formula & symmetry & method & result \\
\hline
rhombohedral CPb$_2$Si & No. 160 & r2SCAN+rVV10 & density of states within about 0.2 eV of the Fermi energy 0.286 states/eV per atom \\
orthorhombic N$_3$Sr$_3$V & No. 63 & DFT (PBEsol) & electron effective mass 0.99 mₑ \\